Formula, Case, Method, Remark, Result
clean tungsten (110) surface, "reaction C9H13O3Si* + H2O → SiPh(OMe)3 + OH* at a full inhibitor layer of trimethoxy(phenyl)silane (bound by SiPh(OMe)3 → SiC9H13O3* + ½ H2; 1.3 per nm²), 1.48 nm² cell", rev-vdW-DF2//r2SCAN+rVV10, r2SCAN+rVV10 missed its lab check on layers' densities and losses; some of the layer's molecules broke further as it was packed, "reaction energy with the products still adsorbed, referenced to the separated reactants -1.38 eV; reaction energy between isolated reactants and isolated products 1.72 eV; energy cost of desorbing the volatile by-product 3.11 eV"
"TiN (100), bare", "reaction [C7H6O]* + Ru(tmm)(CO)3 → [C7H6O]Ru(tmm)(CO)2* + CO (Ru(tmm)(CO)3 = tricarbonyl(trimethylenemethane)ruthenium) at a full inhibitor layer of benzaldehyde (bound by benzaldehyde → benzaldehyde*; 2.2 per nm²), 1.78 nm² cell, gas at 10 Pa", transition-state theory on rev-vdW-DF2//r2SCAN+rVV10, not checked against measurements; a higher saddle may lie on the way; an unconfirmed saddle; its electronic state is in doubt; other bonds change too; with estimated vibrations, "Arrhenius activation energy of the reaction from the adsorbed state at 250 °C 1.59 eV; lg(k/s⁻¹) for the reaction starting from the adsorbed state, 250 °C -2.2; log10 of the backward rate constant (s⁻¹) at 250 °C 8.5"